According to r2SCAN+rVV10, Vac_Pt× in Ta4FePt (P4/mcc, No. 124) (calculated in a cell of 24 atoms) has a mean density of states in a window of roughly ±0.4 eV centred on EF of 0.939 states/eV per atom. At the BEEF-vdW level, VW2Pd12 (I4/m, No. 87) shows a mean density of states in a window of roughly ±0.4 eV centred on EF of 0.843 states/eV per atom and a mixing energy relative to VPd4 and WPd4 in the I4/m structure of -0.518 meV atom⁻¹. According to optB88-vdW, H_i× in Hf2Zr3Sb3 (P63/mcm, No. 193) (calculated in a cell of 32 atoms) has a mean density of states in a window of roughly ±0.4 eV centred on EF of 0.757 states/eV per atom. At the LDA level, Y_Sr in SrMg6Ag2 (P4/mmm, No. 123) (site fraction 1/4) shows a mean density of states in a window of roughly ±0.4 eV centred on EF of 0.444 states/eV per atom.